DFT results

## ReTcB4 [C2/m], +1.5% biaxial strain in the (001) plane, other dimensions held
DFT-PBEsol results
mean distance to the nearest neighbour: 1.964 Å
shortest distance from Re to its first shell of neighbours: 2.246 Å
longest distance from Re to its first shell of neighbours: 2.275 Å

## double perovskite LiSr2ReO6 [Fm-3m], uniaxial [111] strain of +3%, laterally clamped
DFT (r2SCAN) results
mean distance to the nearest neighbour: 2.076 Å
shortest distance from Li to its first shell of neighbours: 2.089 Å
longest distance from Li to its first shell of neighbours: 2.089 Å

## WVO4 [Cmmm], +1% uniaxial strain along [010], other dimensions held
DFT-PBE results
mean distance to the nearest neighbour: 1.976 Å
shortest distance from O to its first shell of neighbours: 1.942 Å
longest distance from O to its first shell of neighbours: 2.030 Å

## InGaN2 [Pmc21], +1.5% uniaxial strain along [010], other dimensions held
DFT-PBEsol results
mean distance to the nearest neighbour: 2.009 Å
shortest distance from N to its first shell of neighbours: 1.951 Å
longest distance from N to its first shell of neighbours: 2.178 Å